First-principles data

At the SevenNet-l3i5 (machine-learned potential) level, NiPtAl2 in P4/mmm (remark: doubtful: it relaxed to a cell whose proportions differ from the given one's by over 8%) shows a lowest zone-center optical phonon frequency (negative if imaginary) of 17.42 cm⁻¹.